{"compound": "boron arsenide", "system": "neutral arsenic-on-boron antisite defect in a sheet, periodic cell with 32 atoms", "method": "RPBE+D3", "remark": "doubtful", "electron affinity [eV]": 3.92}
{"compound": "rhombohedral ordered Ge0.25Si0.75(11-20)", "space_group": "R3m", "system": "7.8-Å-thick slab passivated with hydrogen", "method": "DFT-PBEsol", "electron affinity [eV]": 3.56}
{"compound": "tetragonal Li4BaP2(1 1 0)", "space_group": "I41/amd", "system": "slab thickness = 8.2 Å", "method": "vdW-DF-cx", "electron affinity [eV]": 2.62}
{"compound": "hexagonal-diamond Ge", "space_group": "P63/mmc", "system": "(10-10) surface, 3.5 Å film, hydrogen-capped", "method": "r2SCAN+rVV10", "electron affinity [eV]": 3.27}